Simulation summary

* aqueous Si–N bond cleavage in Si(NH2)2F-N(SiH3)2 (Si3N4 cluster model) by H2O with the assistance of NH3, 3 further explicit waters, etchant at 1 mol/L, associative path: ωB97M-V/SMD//B3LYP-D4 (remark: this method missed its lab check) Gibbs energy of the fifth transition state relative to the separated reactants (Si-O forms, 25 °C) 49.2 kJ/mol, relative Gibbs energy of intermediate 5 (adduct, 25 °C, separated reactants = 0) -36.1 kJ mol⁻¹, ΔG(INT6) vs. separated reactants (adduct, 25 °C) 31.4 kJ mol⁻¹, ΔG of the seventh saddle point relative to separated reactants, transfer of H, 25 °C 39.1 kJ mol⁻¹, Gibbs free energy of intermediate 7 (adduct) relative to the separated reactants at 25 °C 25.4 kJ mol⁻¹, Gibbs energy of the eighth transition state relative to the separated reactants (Si-N breaks, 25 °C) 27.7 kJ/mol